Calculated properties

Task: estimate the DFT-r2SCAN result for cleavage fracture on a (10$\bar{1}$0) plane decorated with Si_Al substitutional defects in aluminum nitride (AlN) [P6$_{3}$mc, #186] (wurtzite phase, Si areal density 1.62 nm⁻², i.e. 1 per 4 in-plane primitive cells, no net charge, cleavage between atomic layers separated by 1.79 Å, mixed Al/N termination on each side).
Answer: unrelaxed separation energy at an opening displacement of 0.25 Å 0.565 J/m², unrelaxed separation energy at an opening displacement of 0.4 Å 1.158 J/m², unrelaxed separation energy at an opening displacement of 0.45 Å 1.359 J/m², unrelaxed separation energy at an opening displacement of 0.65 Å 2.129 J/m², unrelaxed separation energy at an opening displacement of 0.9 Å 2.957 J/m² and unrelaxed separation energy at an opening displacement of 1.4 Å 4.098 J/m²

Task: estimate the rev-vdW-DF2 result for an ordered monolayer of the aminosilane C8H21NSi (O-H* + R-SiMe2(NMe2) → O-SiMe2R* + HNMe2, R = butyl) on hydroxylated wurtzite ZnO(0001), with 5.6 bridging OH per nm² (remark: this kind of calculation missed its lab check; the polar slab has an unscreened field).
Answer: optimal packing density in terms of energy per molecule, comparing 2.22 and 2.77 2.77 molecules/nm²

Q: What does RPBE//rev-vdW-DF2 give for the surface step MoO$_{2}$Br$_{2}$* + SiCl$_{3}$* → MoO$_{2}$Br* + SiBrCl$_{3}$* at MoSi$_{2}$(110) in its tetragonal phase with mixed Mo/Si termination?
A: The activation energy relative to the separately adsorbed reactants is 0.78 eV.

Q: What does HSE06-D3(BJ)//r2SCAN+rVV10 give for the etch step (*Si)(*SiH)2Si(OH) + H2O(g) + NH3(g) → (*SiH)2Si(OH)2 + *SiH + NH3(g) (H2O breaking the Si-Si back bond, with NH3 as the proton's relay) on (110)-oriented silicon in which every top surface atom carries one H atom (in-plane cell area of 1.25 nm²) (remark: r2SCAN+rVV10 missed its lab check on barriers; a higher saddle may lie on the way; the saddle covers only a later part of the step)?
A: The energy barrier from the adsorbed reactants to the transition state is 1.70 eV and the transition-state energy minus the sum of the isolated reactant energies is 0.82 eV.

Q: What does HSE06 on r2SCAN geometries give for silicon on the carbon site at the undissociated 60° dislocation in carbon (C) [Fd$\bar{3}$m, #227] (Burgers vector 1/2⟨110⟩, line along ⟨110⟩, glide plane (111), core structure: glide set, with a 5/7 ring and its core atoms paired along the line, one defect per 10.1 Å of line) (remark: the same calculation in r2SCAN missed its lab check in Si)?
A: The defect–dislocation interaction energy, attraction counted as positive, Fermi energy 0.05 eV above the valence band edge is 4.06 eV and the defect–dislocation interaction energy, attraction counted as positive, Fermi energy 4.3 eV above the valence band edge is 4.76 eV.

Q: What does harmonic transition-state theory on rev-vdW-DF2 give for bond scission in CH$_{3}$CH$_{2}$CH$_{2}$CH$_{3}$* yielding CH$_{3}$CH$_{2}$CH$_{2}$CH$_{2}$* + H* on Si-terminated TiSi(210) (axes chosen so that b < c < a) (remark: this method missed its lab check on barriers)?
A: The log₁₀ of the forward rate constant k$_{f}$ (s⁻¹) at 200 °C is 2.1, the log₁₀ of the forward rate constant k$_{f}$ (s⁻¹) at 300 °C is 3.8, the log₁₀ of the forward rate constant k$_{f}$ (s⁻¹) at 400 °C is 5.1, the log10 of the reverse rate constant in s⁻¹ at 300 °C, per site at unit coverages is 7.4 and the log10 of the reactive uptake coefficient per gas-surface collision at T = 300 °C is -8.1.

Task: estimate the r2SCAN+rVV10 result for the etch step HF(g) → F (on 1 Y) + H (on 1 O) (HF splitting its H-F bond, starting over Y and O) on hydroxylated bixbyite Y2O3(111), with 3.1 bridging OH per nm² (cell area 1.94 nm²).
Answer: change in zero-point energy from the separated reactants to the product 0.09 eV

Q: What does r2SCAN on HSE06 geometries give for a Cl substitutional on C complexed with an Al substitutional on Si (Cl$_\text{C}$–Al$_\text{Si}$) in 4H-silicon carbide (4H polytype, charge -1, spin 1/2, on the hexagonal site of C and the quasi-cubic site of Si, about C1 symmetry, nucleus: Cl with 2 Si at 2.17 to 2.47 Å and 1 Al at 2.25 Å, part of the defect, 2.47 Å from the atom with the most spin)?
A: The ³⁵Cl nuclear quadrupole coupling constant e²qQ/h is -16.7 MHz and the atomic spin population (Voronoi partitioning) is 0.017 electrons.

Q: What does DFT-r2SCAN give for a Zn atom (bonded to 4 O; 3.92 Å from the defect) at an O vacancy with one H 2.4 Å away (charge -1; as H on metal; the missing O was bonded to 1 Ga and 2 Zn; the metals nearest to the vacant site are Ga at 1.4 Å, Zn at 1.6 Å, Zn at 1.7 Å, Ga at 3.3 Å and Ga at 3.4 Å) in amorphous gallium-zinc oxide (1:1 Ga:Zn) (remark: not checked against measurements; a learned potential made the glass; metals trap two of the electrons; without the cell's charged background, about 0.2 eV higher per unit of positive charge; with the core hole its sign may differ)?
A: The initial-state Zn 1s core-level shift (CLS) from the mean Zn binding energy in the defect-free film is 0.12 eV and the initial-state chemical shift of the Zn 1s XPS binding energy from the same atom's defect-free value is 0.02 eV.

Task: estimate the DFT-HSE06 result for Si on As's site next to Si on As's site in zinc-blende GaAs [F-43m] (charge -1, spin 1/2, about C2v symmetry, nucleus: As with 4 Ga at 2.45 to 2.46 Å, 4.01 Å from the atom with the most spin, mean of 2 alike) (remark: probably depends on the cell's size).
Answer: ⁷⁵As nuclear quadrupole coupling constant -23.8 MHz, EFG asymmetry parameter η 0.38, atomic spin population (Voronoi partitioning) 0.011 electrons, spin-up minus spin-down p occupation in the atom's PAW sphere 0.006 electrons and integrated d spin density inside the atomic PAW sphere 0.001 electrons

Q: What does r2SCAN+rVV10//rev-vdW-DF2 give for the SiH$_{2}$I$_{2}$* → SiHI$_{2}$* + H* step on Ni-terminated δ-Ni$_{2}$Si(100), indexed with b < a < c, at an Si precoverage of 13.4 nm⁻² (A = 1.05 nm²) (remark: the same calculation in rev-vdW-DF2 missed its lab check on clean surfaces' barriers; the surface itself rearranges)?
A: The forward barrier E$_{a}$,fwd, referenced to the adsorbed reactant is 0.34 eV, the E$_{a}$ of the reverse step, with the products adsorbed apart as the reference is 2.28 eV and the E$_{TS}$ − E(gas-phase reactant) is -0.30 eV.

Q: What does r2SCAN on HSE06 geometries give for Li on Ga's site next to Zn on Ga's site in wurtzite GaN [P63mc] (charge -1, spin 1, about Cs symmetry, nucleus: Ga with 4 N at 1.92 to 1.95 Å, 1.95 Å from the atom with the most spin)?
A: The C$_{Q}$(⁶⁹Ga) is 11.0 MHz and the atomic spin population (Voronoi partitioning) is -0.005 electrons.

Task: estimate the PBEsol on HSE06 geometries result for a Mg substitutional on Ga complexed with a C substitutional on O (Mg$_\text{Ga}$–C$_\text{O}$) in monoclinic gallium oxide (charge 0, spin 1/2, on the O site with 3 Ga at a mean 1.91 Å and the Ga site with 6 O at a mean 2.00 Å, about C1 symmetry, nucleus: Ga with 3 O at 1.83 to 1.89 Å and 1 C at 1.93 Å, 1.93 Å from the atom with the most spin).
Answer: C$_{Q}$(⁶⁹Ga) -40.6 MHz and atomic spin population (Voronoi partitioning) 0.018 electrons

Task: estimate the DFT-PBEsol result for Cl at the coincidence boundary between Ru (0001) and WC-prototype TaN (0001) terminated by Ta (one solute per 1.01 nm² of interface, lattice-matched at 16:13 surface cells with a 13.9° twist, mismatch strain of 2.2% and 2.2% taken up by TaN) (remark: not checked against measurements; an idealized interface, with no sites tried inside the TaN).
Answer: lowest segregation energy, referenced to a substitutional site in bulk Ru (negative values favour segregation) -1.41 eV

Task: estimate the DD-PBE0 on HSE06 geometries result for Mg on Hf's site next to Mg on Hf's site in HfO2 [Pca21] (charge -1, spin 1/2, about C1 symmetry, nucleus: O with 1 O at 1.33 Å, 2 Mg at 2.25 to 2.30 Å and 1 Hf at 2.50 Å, 1.33 Å from the atom with the most spin) (remark: this charge is never the stable one; the electron may be partly the host's own; the sign means little, as η is near 1).
Answer: ¹⁷O quadrupolar coupling constant C$_{Q}$ 16.0 MHz

Q: What does r2SCAN with HSE06 band edges give for Ni on In's site in InAlP2 [P-4m2] (in the growth that favours it most, with chemical potentials relative to the elements of -0.66 eV for Ni and -0.45 eV for In) (remark: the defect may not keep this charge in a larger cell; not checked against measurements)?
A: The defect formation energy ΔH$_{D}$,q (q = +2, E$_{F}$ = E$_{V}$) is 2.14 eV.